[DD-PBE0 on HSE06 geometries] C (Fd-3m), Co on C's site, charge -1, spin 1, about C3v symmetry, nucleus: C with 4 C at 1.54 to 1.56 Å, 2.94 Å from the atom with the most spin, mean of 3 alike: isotropic ¹³C hyperfine coupling a = 4.97 MHz, axial ¹³C hyperfine coupling b (A∥ = a + 2b) = 0.49 MHz, net spin on the atom (in its Voronoi cell) = 0.011 electrons
[harmonic transition-state theory on r²SCAN+rVV10//rev-vdW-DF2] the reaction AlH(CH3)* → AlH* + CH3* on Al/Cu-terminated θ-CuAl2(101) (remark: the same calculation in rev-vdW-DF2 missed its lab check on barriers): log10 of the forward rate constant in s⁻¹ (200 °C) = 5.9, log10 of the forward rate constant in s⁻¹ (300 °C) = 7.0, log10 of the forward rate constant in s⁻¹ (400 °C) = 7.9, log10 of the backward rate constant in s⁻¹ (300 °C, per site at unit coverages) = 7.6
[r²SCAN+rVV10//rev-vdW-DF2] the reaction SiCl2I* → SiClI* + Cl* on Si-terminated Mo5Si3(110) (remark: the same calculation in rev-vdW-DF2 missed its lab check; further bonds break past the saddle): activation barrier from the adsorbed reactant = 0.17 eV
[DFT-HSE06] O vacancy with added H near the amorphous HfO2/amorphous Al2O3 interface, at a depth of 5.5 Å in amorphous HfO2 from interface 1 (remark: one site in one model; the passivant doesn't stay bonded at the defect; its depth differs with its charge): net spin moment (charge state +2) = 1 μB, length of the H atom's shortest bond, to O (charge state +2) = 0.971 Å, intrinsic atomic orbital (IAO) charge of the H atom (charge state +2) = 0.40 e, largest Hirshfeld spin of one atom, on Hf (charge state +2) = 0.27 μB
[DFT-PBEsol] Ru_3/Cl:Si(100)-(2×1), each dimer atom singly Cl-capped, most stable structure found, including reactions with the surface (remark: the same calculation in r2SCAN+rVV10 missed its lab check; an atom lies within the surface; may include a change of the surface itself; it reacts with the surface, and a lower structure may well be missing): binding energy per atom against isolated adatoms (positive if bound) = 0.62 eV
[DFT-HSE06] ferroelectric orthorhombic HfO2, defect pair of tantalum at the hafnium position and scandium at the hafnium position, charge +1, spin 1/2, about C1 symmetry, nucleus: O with 1 Sc at 2.15 Å and 2 Hf at 2.24 Å, with the most spin (remark: the electron may be partly the host's own): net p spin on the atom (in its PAW sphere) = 0.660 electrons
[r²SCAN+rVV10] a single Ru adatom at a B step (with a triangular microfacet) of Mg(0001) (remark: this method missed its lab check on metal adatoms; functionals disagree on its spin; one such structure, met by chance): adsorption energy from the free atom, once it has entered or rearranged the surface = -5.744 eV
[DFT-r2SCAN] initially clean Al(111) with 1.2 O atoms added per nm², recoil ejection of AlO from the surface, kick along the outward normal to the group AlO as a whole with ligands that it shared with its neighbours, which has 9 Al-Al and 2 O-Al bonds to the surface and whose Al lies 0.76 Å below the highest atom, 0.83 nm² cell at 0 K: mean length of its Al-Al bonds to the surface (before the kick) = 2.86 Å, mean length of its O-Al bonds to the surface (before the kick) = 1.84 Å, Al-O bond length within the group (before the kick) = 1.84 Å, total Bader charge of the group (before the kick) = -1.08 e, Bader charge of the kicked Al (before the kick) = 0.69 e, mean Bader charge of the Al bonded to it (before the kick) = 0.13 e
[RPBE//rev-vdW-DF2] Al-terminated NiAl(100) surface reaction Cp → cyclo[CCHCHCHCH] + H (all species adsorbed) (remark: a much lower path may exist): activation barrier from the adsorbed reactant = 1.66 eV
[r²SCAN with a full core hole] gallium zinc oxide (amorphous, 1 Ga per 2 Zn), O atom (neighbours Zn at 1.86 Å (which has 4 O), Zn at 1.88 Å (4 O), Zn at 1.91 Å (4 O)), defect-free quenched configuration #5, spectral broadening 1 eV, measured ZnO peak used as the energy calibration standard (remark: such values missed their lab check; a learned potential made the glass): onset of the O K-edge absorption (where the cross-section reaches 0.25 Mb) = 531.89 eV, centroid of the O K-edge absorption (over 528 to 548 eV) = 538.59 eV, peak energy of the O K-edge absorption (1st of 5 peaks) = 533.7 eV, peak energy of the O K-edge absorption (2nd of 5 peaks) = 536.0 eV, peak energy of the O K-edge absorption (3rd of 5 peaks) = 539.0 eV, peak energy of the O K-edge absorption (4th of 5 peaks) = 542.1 eV
[r²SCAN+rVV10] (101) surface of α-cristobalite SiO2 with 4.9 Q³ silanols per nm², reaction O-H* + Al(NMe2)3 → O-Al(NMe2)2* + HNMe2 (first ligand exchange), simulation cell of area 1.63 nm² (remark: not checked against measurements): adsorption energy before reaction (negative if bound) = -1.62 eV, reaction energy (from the separated reactants to the separated products) = -1.37 eV, reaction energy (from the separated reactants to the separated products, at the best site found) = -2.18 eV, reaction energy (from the separated reactants to the adsorbed products, before desorption) = -3.27 eV, desorption energy of the gaseous product = 1.90 eV
[DFT-PBEsol] (0001) surface of β-Si3N4 bearing 6.0 NH2 and 6.0 NH per square nanometer, band of the bend of NH bonded to two B and Si (the higher in wavenumber of 2 such; one mode per cell) at the reacting site after the step N-H* + B2H6 → N-B2H5* + H2, simulation cell of 1.5 nm² (remark: not checked against measurements; the product may have lower forms; rough, from few k-points): infrared intensity (per cell, summed over both in-plane directions) = 78 km/mol
[HSE06 on r²SCAN geometries] gallium zinc oxide (amorphous, 5 Ga per 1 Zn), O atom (bonded to 3 Ga; 3.53 Å from the defect) at interstitial H (charge -1; as H on metal; nearest metals Zn at 1.7 Å, Ga at 1.7 Å, Ga at 2.6 Å, Ga at 2.6 Å and Ga at 3.3 Å) (remark: such values missed their lab check; a learned potential made the glass; usually not the lowest form at this charge): quadrupole coupling C_Q of ¹⁷O = 4.62 MHz
[transition-state theory on ωB97M-V//r²SCAN+rVV10] clean GaAs(111)A-(2×2) surface, reaction Al(CH3)3(g) → Al(CH3)2* + CH3* (dissociative adsorption; Al(CH3)2 goes to the As atom and CH3 to the Ga atom) at two bonded surface atoms (bare Ga and bare As), surface supercell of 1.66 nm² (remark: r2SCAN+rVV10 missed its lab check on barriers): log10 of the rate of crossing the barrier in s⁻¹ (from the gas at 1 Torr, per free site, 400 °C) = 4.4, log10 of the rate of crossing the barrier in s⁻¹ (from the gas at 1 Torr, per free site, 550 °C) = 3.5, log10 of the rate of crossing the barrier in s⁻¹ (from the gas at 1 Torr, per free site, 700 °C) = 2.9, log10 of the rate constant of crossing the barrier in s⁻¹ (from the adsorbed state, 400 °C) = 12.0, log10 of the rate constant of crossing the barrier in s⁻¹ (from the adsorbed state, 550 °C) = 12.1, log10 of the rate constant of crossing the barrier in s⁻¹ (from the adsorbed state, 700 °C) = 12.2
[r²SCAN+rVV10//rev-vdW-DF2] CH3_ad on the RhAl(110) facet terminated by both Al and Rh and already bearing C adatoms at an areal density of 8.9 nm⁻², A = 1.01 nm² (remark: the same calculation in rev-vdW-DF2 missed its lab check on clean surfaces; the surface itself rearranges; the layer rearranges into a lower form than its reference; the layer has a lower arrangement that the search missed; may include a further rebuilding of the surface; the layer is metastable): adsorption energy (negative if bound) = -2.72 eV
[PBEsol ΔSCF on r²SCAN geometries] tetragonal SrTiO3, niobium at the titanium position, charge +1, atom: Sr with 12 O at 2.65 to 2.88 Å, 3.4 Å from the defect (remark: such values missed their lab check, which had only other elements): core-level Sr 3d binding-energy shift (relative to the perfect crystal) = 0.04 eV
[DFT-r2SCAN] amorphous multicomponent oxide with In, Ga and Zn cations in a mole ratio of 2:1:3, O atom (neighbours Zn at 2.00 Å (which has 4 O), In at 2.07 Å (4 O), In at 2.28 Å (6 O), In at 2.37 Å (5 O); 3.18 Å from the defect) at an O vacancy with one H 2.9 Å away (charge 0; as H on metal; the missing O was bonded to 3 In; the metals nearest to the vacant site are In at 2.1 Å, In at 2.5 Å, In at 2.6 Å, Ga at 2.7 Å and Ga at 3.1 Å) (remark: a learned potential made the glass; the structure isn't a minimum in HSE06; it may ionize in a larger cell; this form is never the stable one in HSE06): net s spin on the atom (in its PAW sphere) = 0.008 electrons, net p spin on the atom (in its PAW sphere) = 0.043 electrons
[LAK + Landauer transport] two CsCl-type IrAl(110) electrodes joined by 15.8 O atoms per nm², sequence from the lowest layer up, close-packed atomic rows parallel to each other (remark: the same calculation in r2SCAN missed its lab check on sharp joins of pure metals; an idealized interface; a lower structure may exist): specific resistance = 225 fΩ m², mean electron reflection probability = 98.4 %, Landauer conductance per area = 0.004376 ×10¹⁵ S/m²
[DFT-r2SCAN] indium zinc oxide (amorphous, 5 In per 1 Zn), In atom (bonded to 6 O; 3.54 Å from the defect) at an O vacancy holding one H (charge +1; as H on metal; the missing O was bonded to 4 In; nearest metals In at 2.1 Å, In at 2.2 Å, In at 2.2 Å, In at 2.4 Å and In at 3.8 Å) (remark: not checked against measurements; a learned potential made the glass; includes a lasting rearrangement of the glass; without the cell's charged background, about 0.2 eV higher per unit of positive charge; with the core hole its sign may differ): initial-state In 1s binding-energy shift (relative to its element's mean in the defect-free film) = -0.22 eV, initial-state In 1s binding-energy shift (relative to the same atom without the defect) = -0.12 eV
[DFT-PBEsol] Ni (Fm-3m), in shear on (111) along [-1-12], other stresses relaxed (remark: past the first instability in PBEsol): magnetic moment (per 1-atom cell, at 17.5% shear strain) = 0.61 μB, magnetic moment (per 1-atom cell, at 21% shear strain) = 0.60 μB, magnetic moment (per 1-atom cell, at 24.5% shear strain) = 0.58 μB, magnetic moment (per 1-atom cell, at 28% shear strain) = 0.56 μB, magnetic moment (per 1-atom cell, at 31.5% shear strain) = 0.52 μB
[HSE06 on r²SCAN geometries] indium gallium oxide (amorphous, 1 In per 5 Ga), Ga atom (neighbours O at 1.81, 1.87, 1.88 and 1.89 Å; nearest metal Ga at 2.95 Å; 4.23 Å from the defect) at an O vacancy holding one H (charge 0; as H on metal; the missing O was bonded to 3 Ga; nearest metals Ga at 1.8 Å, Ga at 2.1 Å, Ga at 2.1 Å, In at 3.2 Å and Ga at 3.4 Å) (remark: a learned potential made the glass; it may ionize in a larger cell; this form is never the stable one in HSE06): net s spin on the atom (in its PAW sphere) = 0.004 electrons, net p spin on the atom (in its PAW sphere) = 0.003 electrons, net d spin on the atom (in its PAW sphere) = 0.000 electrons
[r²SCAN ΔSCF on r²SCAN+rVV10 geometries] adsorbate-free Mo (110) facet, surface Mo atom (bonded to 10 Mo, and to N of the adsorbate; 0.1 Å above the adsorbate-free surface's top heavy atom) beside intact adsorbed MeNH2, surface coverage 0.89 nm⁻² (remark: its lab check passed, but had no case like this): core-level Mo 3d5/2 binding energy (from the Fermi level, calibrated to one measured line) = 227.85 eV, core-level Mo 3d5/2 binding-energy shift (relative to the substrate's own line) = -0.04 eV, initial-state part of the Mo 3d5/2 shift (relative to the substrate's own line) = 0.10 eV, final-state (screening) part of the Mo 3d5/2 shift (relative to the substrate's own line) = -0.14 eV
[LAK on r²SCAN geometries] amorphous multicomponent oxide with In, Ga and Zn cations in a mole ratio of 3:1:2, In atom (bonded to 6 O; 2.49 Å from the defect) at interstitial H (charge +1; as a hydroxyl; nearest metals In at 2.5 Å, Ga at 2.5 Å, In at 2.6 Å, In at 2.7 Å and Zn at 2.8 Å) (remark: such values missed their lab check, which had only other elements; a learned potential made the glass): quadrupole coupling C_Q of ¹¹⁵In = -188 MHz
[BEEF-vdW on rev-vdW-DF2 geometries] Pt(111) (clean surface), ordered monolayer of the carboxylic acid C9H18O2 (R-COOH → RCOO* + ½ H2, R = octyl), molecular coverage 3.75 nm⁻², 1 per periodic cell (remark: this kind of calculation missed its lab check; such changes were mostly too negative): change in work function on coating = -1.66 eV
[ωB97X-D3(BJ)] reactant-side complex (gas-phase oxidative addition, Mo(C6H6)(CO)2 + Si2H6 → Mo(C6H6)(SiH3)2(CO)2), in the singlet electronic state: Si-Si distance (bond that the reaction breaks) = 2.32 Å, Si-Si Mayer bond order (bond that the reaction breaks) = 0.95, Mo-Si distance (shorter bond that the reaction forms) = 2.50 Å, Mo-Si Mayer bond order (shorter bond that the reaction forms) = 0.71, Mo-Si distance (longer bond that the reaction forms) = 4.09 Å, Mo-Si Mayer bond order (longer bond that the reaction forms) = 0.00
[BEEF-vdW on rev-vdW-DF2 geometries] bare Ta(110), ordered monolayer of the carboxylic acid C7H5F9O2 (R-COOH → RCOO* + ½ H2, R = 1H,1H,2H,2H-perfluorohexyl), 3.72 molecules per nm², 2 per cell (remark: not checked against measurements): work function of the uncoated surface = 5.01 eV
[HSE06-D3(BJ)//r²SCAN+rVV10] bulk crystalline LaCl3 (P63/m), etch reaction LaCl3(s) + 2 PEt3(g) → LaCl3(PEt3)2(g) (remark: only r2SCAN+rVV10 has a lab check's verdict): overall reaction energy per atom removed = 1.08 eV
[harmonic transition-state theory on optB88-vdW//rev-vdW-DF2] HCOOH* → HCO* + OH* on the Ir(211) surface with 1.6 (Cp) nm⁻² preadsorbed, A = 1.82 nm² (remark: the same calculation in rev-vdW-DF2 missed its lab check on clean surfaces' barriers): log10 of the forward rate constant in s⁻¹ (200 °C) = 7.6, log10 of the forward rate constant in s⁻¹ (300 °C) = 8.3, log10 of the forward rate constant in s⁻¹ (400 °C) = 8.8, log10 of the backward rate constant in s⁻¹ (300 °C, per site at unit coverages) = 1.4
[a mean-field microkinetic model on rev-vdW-DF2 (worse than guessing on published processes)] Rh deposition on an Rh(100) substrate by thermal ALD with sequential exposures to Rh(CH2CHCH2)3 and then H2O, doses: 10 Pa for 2 s then 100 Pa for 10 s, with 5 s purges (remark: this model missed its lab check; the precursor already loosens a ligand as it lands; the model has no sink for the precursor's carbon, so any that stays limits growth; no sign that the precursor is stable; saturation is unsure, as dense layers rebuild the surface; rests on which adsorbates are assumed to crowd each other; the precursor may go on decomposing, so the real window may end far lower; the film may be impure): highest temperature of the ALD window (scanned from 50 to 400 °C) = 400 °C
[PBEsol (partly with r²SCAN force constants) + T-matrix] zinc-blende InP (F-43m), La on In's site, neutral (remark: not checked against measurements; from a small supercell, whose images affect the defect strongly): lowest resonant phonon-scattering frequency (sharp or broad, from the scattering phase shifts) = 1.1 THz
[ωB97X-D3(BJ)] the gas-phase protolysis Rh(OH)2F4 + H2O → Rh(OH)3F3 + HF: Rh-O distance (new bond in the first product) = 1.94 Å, Rh-O Mayer bond order (new bond in the first product) = 0.76, Hirshfeld charge on the Rh in the first product = 0.84 e, H-F distance (new bond in the second product) = 0.93 Å, H-F Mayer bond order (new bond in the second product) = 0.97
[rev-vdW-DF2//r²SCAN+rVV10] fluorinated monoclinic ZrO2(-111), with 18.0 F per nm², reaction Zr(dmae)* + F* + Hdmae(g) → Zr(dmae)2* + HF(g) (dmae = 2-dimethylaminoethoxide) at a top Zr atom (originally bonded to 6 F; already out on the surface, 6.4 Å from its lattice site), in a rebuilt form of the surface, 1.33 nm² cell (remark: not checked against measurements; includes a rearrangement of the surface; the surface has many rebuilt forms, and lower ones may exist; the surface is metastable, as it has a lower form): reaction energy of the ligand's uptake = -0.64 eV